H-terminated Ge(100)-(2×1), one H per dimer atom, after substituting F for 1.6 H per nm², removal of one surface atom as GeF(g), 1.28 nm² cell / RPBE//r2SCAN+rVV10 (remark: not checked against measurements; an upper bound) / energy required for removal at the least strongly held site found, any ligands being taken from the surface 3.69 eV
Si(111), with one OH on each top Si atom, after replacing 5.2 OH per nm² by Cl, removal of one surface atom as SiCl(g), 1.15 nm² cell / r2SCAN+rVV10 (remark: not checked against measurements; an upper bound) / energy required for removal at the least strongly held site found, any ligands being taken from the surface 6.25 eV
SnO2(110) (rutile, initially clean) following 1:2 O-to-Br exchange of 4.7 O/nm², removal of one surface atom as SnBr4(g), 1.29 nm² cell / r2SCAN+rVV10 (remark: not checked against measurements; an upper bound; sensitive to the slab's thickness) / energy required for removal at the least strongly held site found, any ligands being taken from the surface 2.38 eV
rearranged fluorinated (0001) surface of hexagonal La2O3, with F, after uptake of 6.7 HF per nm², removal of one surface atom as LaF3(g), 1.20 nm² cell / HSE06//r2SCAN+rVV10 (remark: not checked against measurements; a rebuilt layer, which a real surface needn't reach; an upper bound) / energy required for removal at the least strongly held site found, any ligands being taken from the surface 4.33 eV